Calculated properties

* O_i near the a-HfO$_2$/a-In$_2$O$_3$ interface, 1.1 Å into the amorphous In2O3 from interface 2, bonded to 2 In + 1 O at charge +2, bonded to 1 Hf + 3 In at charge -2, Fermi level at the VBM of amorphous In2O3, against O2 molecules: HSE06 hybrid DFT (remark: one site in one model; includes a wider rearrangement of the stack; the defect moves or rebonds away from this site; not converged with the cell's size; not checked against measurements) E$_f$ (q = 0) 0.69 eV, E$_f$ (q = -1) 3.08 eV
* V_N near the Si$_3$N$_4$/Si(111) interface, 4.5 Å into the amorphous Si3N4 from interface 1, at a site bonded to 3 Si, Fermi level at the VBM of Si, against N2 molecules: HSE06 hybrid DFT (remark: one site in one model; not checked against measurements) E$_f$ (q = +1) 4.24 eV, E$_f$ (q = 0) 4.72 eV, E$_f$ (q = -1) 4.30 eV
* SiH2I adsorbed on Ni-terminated δ-Ni2Si(100) (axes b < a < c) precovered with 2.9 PF3 per nm², 1.05 nm² cell: r²SCAN+rVV10//rev-vdW-DF2 (remark: the same calculation in rev-vdW-DF2 missed its lab check on clean surfaces; the layer rearranges into a higher form than its reference, and a lower one may exist) formation energy relative to SiH$_4$(g), HI(g) and H$_2$(g) -2.76 eV
* In vacancy close to the In$_{0.5}$Ga$_{0.5}$As(110)/Al$_2$O$_3$ interface, 2.6 Å into the In0.5Ga0.5As from interface 2, the lower (110) face of In0.5Ga0.5As against Al2O3, at a site bonded to 4 As, Fermi level at the VBM of In0.5Ga0.5As, against tetragonal In: HSE06 hybrid DFT (remark: one site in one model; includes a wider rearrangement of the stack; a hybrid's energy for a metal is a doubtful reference; not checked against measurements) E$_f$ (q = 0) 2.45 eV
* ZrBr2 adsorbed on Al-terminated D023-ZrAl3(110): rev-vdW-DF2 (remark: this method missed its lab check) ΔE$_f$ (vs. Zr(s), HBr(g), H$_2$(g)) -4.13 eV
* CHOH adsorbed on CH$_2$CHCHCH$_2$-precovered Ru(0001) with 2.0 CH$_2$CHCHCH$_2$ per nm², 1.02 nm² cell: optB88-vdW//rev-vdW-DF2 (remark: the same calculation in rev-vdW-DF2 missed its lab check on clean surfaces; an adsorbed state may be short-lived) formation energy relative to CH$_4$(g), H$_2$O(g) and H$_2$(g) 1.34 eV, adsorption energy relative to that on the clean surface (positive = destabilized) 0.18 eV
* H_i at the Si$_3$N$_4$/Al$_{0.25}$Ga$_{0.75}$N interface for both polarities of Al$_{0.25}$Ga$_{0.75}$N, 2.0 Å into the amorphous Si3N4 from interface 2, the N face, (000-1), of Al0.25Ga0.75N against Si3N4, bonded to 1 N at charge +1, bonded to 1 N at charge -1, Fermi level at the VBM of Al0.25Ga0.75N, against H2 molecules: HISS (remark: one site in one model; the defect moves or rebonds away from this site; the H stays a proton, with its electrons on the stack's own atoms; not checked against measurements) E$_f$ (q = 0) 0.18 eV
* H* on Si-terminated TaSi$_2$(10$\bar{1}$2) with Br preadsorbed at a coverage of 7.9 nm⁻², 1.53 nm² cell: r²SCAN+rVV10//rev-vdW-DF2 (remark: the same calculation in rev-vdW-DF2 missed its lab check on clean surfaces; the surface itself rearranges; the layer has a lower arrangement that the search missed; may include a further rebuilding of the surface) reaction energy of formation from gaseous H$_2$ -0.33 eV, adsorption energy relative to that on the clean surface (positive = destabilized) 0.13 eV
* single Ge vacancy in the near-interface region of HfO$_2$ on (001)-oriented Ge, 4.7 Å into the Ge from interface 1, the upper (001) face of Ge against HfO2, at a site bonded to 4 Ge, Fermi level at the VBM of Ge, against Ge: HISS (remark: one site in one model; not converged with the cell's size; not checked against measurements) E$_f$ (q = -1) 3.97 eV, E$_f$ (q = -2) 4.37 eV, E$_f$ (q = -4) 6.60 eV
* C-site vacancy in the interface region of SiO$_2$ on a 4H-SiC(1$\bar{1}$00) substrate, 0.2 Å into the 4H-SiC from interface 2, at a site bonded to 1 O + 3 Si, Fermi level at the VBM of 4H-SiC, against graphite: r2SCAN meta-GGA (remark: one site in one model; the defect moves or rebonds away from this site; includes a wider rearrangement of the stack; not checked against measurements) E$_f$ (q = +1) -2.28 eV, E$_f$ (q = 0) -2.44 eV, E$_f$ (q = -1) 1.09 eV, E$_f$ (q = -2) 4.28 eV
* Ru(cyclo[CH2CHCHCHCHCH])(CO)3 adsorbed on Al/Ru-terminated RuAl(110): RPBE//rev-vdW-DF2 (remark: the same calculation in rev-vdW-DF2 missed its lab check; a ligand is bound by another atom than usual) E$_f$ (vs. Ru(s), CH$_4$(g), H$_2$O(g), H$_2$(g)) 12.33 eV
* atomic O adsorbed on Ir(111) precovered with 3.9 CO per nm², 1.03 nm² cell: optB88-vdW//rev-vdW-DF2 (remark: the same calculation in rev-vdW-DF2 missed its lab check on clean surfaces) formation energy referenced to gas-phase H$_2$O and H$_2$ 0.41 eV, adsorption energy relative to that on the clean surface (positive = destabilized) 0.01 eV
* near-interface O interstitial in GeO$_2$/Ge(001), 0.6 Å into the amorphous GeO2 from interface 1, bonded to 2 Ge at charge 0, bonded to 2 Ge at charge -2, Fermi level at the VBM of Ge, against O2 molecules: HSE06 hybrid DFT (remark: one site in one model; the defect moves or rebonds away from this site; not checked against measurements) E$_f$ (q = 0) -2.30 eV
* Hf(N(CH3)2)2CpN adsorbed on Hf/N-terminated HfN(100): r²SCAN+rVV10//rev-vdW-DF2 (remark: the same calculation in rev-vdW-DF2 missed its lab check) E$_f$ (vs. Hf(s), CH$_4$(g), NH$_3$(g), H$_2$(g)) 4.70 eV
* CHCH(CH)O adsorbed on Rh(100): r²SCAN+rVV10//rev-vdW-DF2 (remark: the same calculation in rev-vdW-DF2 missed its lab check) formation energy relative to CH$_4$(g), H$_2$O(g) and H$_2$(g) 3.81 eV
* a Si vacancy near the interface of Si2N2O on Si(001), 2.1 Å into the Si from interface 2, at a site bonded to 4 Si, Fermi level at the VBM of Si, against Si: r2SCAN meta-GGA (remark: one site in one model; not checked against measurements) E$_f$ (q = +2) 2.18 eV, E$_f$ (q = +1) 1.83 eV, E$_f$ (q = 0) 1.77 eV, E$_f$ (q = -1) 2.64 eV
* CCCCC* on Al/Co-terminated CoAl(110) precovered with 3.3 I*/nm², 0.91 nm² cell: optB88-vdW//rev-vdW-DF2 (remark: the same calculation in rev-vdW-DF2 missed its lab check on clean surfaces) formation energy referenced to gas-phase CH$_4$ and H$_2$ 9.28 eV, adsorption energy relative to that on the clean surface (positive = destabilized) 0.89 eV
* In_Si near the a-SiO$_2$/a-InGaZnO$_4$ interface, 0.2 Å into the amorphous SiO2 from interface 1, at a site bonded to 4 O, Fermi level at the VBM of amorphous InGaZnO4, against tetragonal In and Si: HSE06 hybrid DFT (remark: one site in one model; a charge may be bound only by the small cell; a hybrid's energy for a metal is a doubtful reference; not checked against measurements) E$_f$ (q = +1) 6.18 eV
* oxygen interstitial (O_i) in amorphous In-Zn oxide with In:Zn = 1:3, mean over sites, Fermi level at the conduction band minimum, against ½O2: r2SCAN meta-GGA (remark: a learned potential made the glass; not checked against measurements, and a related check on crystals missed) E$_f$ (q = -2) -0.21 eV
* Co/Si-terminated CoSi$_2$(110) with adsorbed SiH$_3$SiH$_2$SiH$_2$: rev-vdW-DF2 (remark: this method missed its lab check; a bond is so stretched that an adsorbate may be little more than its pieces; some starts fell apart, so it may be short-lived) formation energy referenced to gas-phase SiH$_4$ and H$_2$ -2.00 eV
* an O vacancy near the interface of amorphous SiO2 on monolayer MoS2, 3.2 Å into the amorphous SiO2 from interface 2, at a site bonded to 2 Si, Fermi level at the VBM of monolayer MoS2, against O2 molecules: r²SCAN+rVV10 (remark: one site in one model; not converged with the cell's size; not checked against measurements) E$_f$ (q = +2) 7.50 eV
* vacant O site in amorphous In–Sn oxide (In:Sn = 5:1), mean over sites, Fermi level at the conduction band minimum, against ½O2: HSE06 (relaxed in HSE06) (remark: a learned potential made the glass; not checked against measurements) E$_f$ (q = +2) 1.62 eV
* V_O defect in the interface region of a-ZrO$_2$ on a-SiO$_2$, 0.6 Å into the amorphous ZrO2 from interface 2, at a site bonded to 1 Si + 2 Zr, Fermi level at the VBM of amorphous ZrO2, against O2 molecules: HSE06 hybrid DFT (remark: one site in one model; includes a wider rearrangement of the stack; not converged with the cell's size; not checked against measurements) E$_f$ (q = -1) 10.85 eV
* interstitial H near the interface of orthorhombic HfO2(100) on amorphous SiO2, 1.5 Å into the amorphous SiO2 from interface 2, bonded to 1 O at charge +1, bonded to 1 Hf + 1 Si at charge -1, Fermi level at the VBM of orthorhombic HfO2, against H2 molecules: HISS (remark: one site in one model; the H stays a proton, with its electrons on the stack's own atoms; not checked against measurements) E$_f$ (q = 0) 2.00 eV